single Ag-for-Ti substitution in the top atomic plane of the Si/Ti-terminated C54-TiSi2(131) slab, axes a < b < c / rev-vdW-DF2 / vertical offset of Ag above the highest atoms of the clean substrate -0.22 Å / Δr(Ag) relative to the lattice site 0.18 Å / distance between Ag and the closest Si atom 2.58 Å / distance between Ag and the closest Ti atom 2.98 Å / net Bader charge of Ag -0.32 e / max. host atom displacement 0.22 Å
Ag substituting for one Ti atom 2.2 Å below the (100) surface of TiN / rev-vdW-DF2 (remark: run without spin, though it may be magnetic) / vertical offset of Ag above the highest atoms of the clean substrate -1.95 Å / Δr(Ag) relative to the lattice site 0.25 Å / distance between Ag and the closest N atom 2.23 Å / distance between Ag and the closest Ti atom 2.80 Å / net Bader charge of Ag 0.44 e / max. host atom displacement 0.36 Å